First-principles data

formula	symmetry	case	method	remark	vacuum work function [eV]
Ni-Ag-In compound Ni2AgIn2	-	(0001) slab, film thickness ~10 Å, plane indexed on the ordered lattice, Bi replacing the outermost In atoms	hybrid DFT (HSE06)	-	4.13
Ba2SrFeO6 (barium strontium iron oxide)	No. 87	(100)-oriented surface, 11.8-Å-thick slab	DFT (PBEsol)	-	4.54
La-Au-In compound LaAu2In2	No. 139	(100)-oriented surface, 4.4-Å-thick slab	DFT (r2SCAN)	-	4.23
HfTaS2Se2	Cm	sheet, 1 layer	r2SCAN+D3(BJ)	-	5.33
Pt-Ag compound PtAg5	No. 123	(110)-oriented surface, 4.0-Å-thick slab	rev-vdW-DF2	-	4.96
MnP-type VS (110)	-	6.9-Å-thick slab	vdW-DF-cx	-	3.98
NiAu2Sb6	P-31m	(11-20) surface, 13.6 Å film	hybrid DFT (HSE06)	-	4.72
Ba-Pt compound BaPt	No. 194	(11-20)-oriented surface, 5.0-Å-thick slab	DFT (PBEsol)	doubtful	0.16
Ti-Mo compound TiMo4	No. 166	(0001)-oriented surface, 18.1-Å-thick slab	hybrid DFT (HSE06)	-	3.97
Cu1 Ge1 Si1 Ti1 (100)	No. 129	5.4-Å-thick slab	DFT (r2SCAN)	-	4.47
Pt-Sn-Bi compound Pt2SnBi	No. 187	(11-20)-oriented surface, 4.2-Å-thick slab	AM05	doubtful	3.90
Hf-Pt-Pd-Cu compound HfPtPdCu	No. 119	(100)-oriented surface, 7.9-Å-thick slab	DFT (PBEsol)	-	4.55
Ti-Ru-Fe compound Ti6RuFe	No. 139	(100)-oriented surface, 10.6-Å-thick slab	DFT (r2SCAN)	-	4.17
Hf-Pd-Zn compound HfPd6Zn5	No. 65	(010)-oriented surface, 18.1-Å-thick slab	vdW-DF3-opt1	-	4.69
BaAl2Ge2 (barium aluminum germanide)	No. 139	(100)-oriented surface, 6.4-Å-thick slab	vdW-DF2	-	4.02
Hf-Rh-Pd-Sn compound HfRhPdSn	No. 216	(110)-oriented surface, 4.6-Å-thick slab	v2-sregTM	-	4.16